Task: estimate the DFT (PBEsol) result for neutral N at an interstitial site in PtAg7 (Fm-3m) (Pt-rich case, periodic cell with 32 atoms) (remark: doubtful).
Answer: formation energy 2.99 eV

Q: What does HISS give for the (100) surface of Ca3Pd2 (P4/mbm) (15.4 Å film)?
A: The calculated band gap is 0.00 eV.

Task: estimate the r2SCAN+rVV10 result for a neutral Ni vacancy in Ti2NiAl (P4/mmm) (32-atom cell, from the pure elements).
Answer: formation energy 1.83 eV

Task: estimate the DFT (PBEsol) result for YScIr (P31m).
Answer: density of states within about 0.4 eV of the Fermi level 1.020 states/eV per atom

Task: estimate the HSE06 hybrid DFT result for the (010) surface plane of Y6PtZn5 (Cmmm) (thickness t = 14.9 Å).
Answer: work function 3.56 eV

Q: What does r2SCAN meta-GGA give for Sr3Nb2O8 (R-3m)?
A: The volume is 15.7 Å³ per atom.

Q: What does HSE12s give for ScMo5 (Cmmm)?
A: The density of states within about 0.4 eV of the Fermi level is 0.510 states/eV per atom.

Task: estimate the r2SCAN+SOC result for the (001) surface plane of CaLaSe2 (I41/amd) (thickness t = 14.8 Å) (remark: doubtful: the k-mesh, or the interpolation on it, may be too coarse).
Answer: density of states within about 0.2 eV of the Fermi level 0.348 states/eV per atom